## Sc$_{3}$Ir$_{2}$Zn [P4/mmm, #123], on the lattice of Sc3Co2Zn
PBEsol results
elastic stiffness constant C$_{33}$: 233.6 GPa
elastic stiffness constant C$_{44}$: 105.0 GPa
ν$_{H}$: 0.299
longitudinal wave velocity of the polycrystalline aggregate: 5.325 km/s
aggregate shear-wave velocity V$_{S}$: 2.853 km/s
Debye temperature from elastic constants: 379.0 K

## BaRh2Sn [P63/mmc], -3% biaxial strain in the (10-10) plane, other dimensions held
HSE06 results
E$_{strain}$: 18.89 meV/atom
mean in-plane stress σ$_{∥}$ (positive = tensile): -4.448 GPa

## Rb$_{2}$NaFeBr$_{6}$ [Fm$\bar{3}$m, #225], on the lattice of Cs2NaFeBr6
PBEsol+SOC results
magnetization M: 0.50 μB per atom

## CuSn$_{2}$O$_{3}$ [P4mm, #99]
rev-vdW-DF2 results
V/N: 16.3 Å^3/atom